Calculated properties

| compound | space group | method | result |
|---|---|---|---|
| Cs4ZrO4 | P21/c, No. 14 | r2SCAN+rVV10 | energy above the convex hull 0.0 meV atom⁻¹; cohesive energy (E_coh) 4.54 eV atom⁻¹; ρ_calc 4.95 g cm⁻³ |
| Sc4PdInGa2 | R-3m, No. 166 | r²SCAN | bare intraband plasma frequency ħω_p 3.56 eV; ħω of the lowest plasmon 13.15 eV; solar absorptance of an opaque sample 47 %; VLT (10 nm film) 29 %; width of the hyperbolic region 0.00 eV; absorptive part ε_2 of the interband dielectric function averaged from 800 to 2500 nm 27 |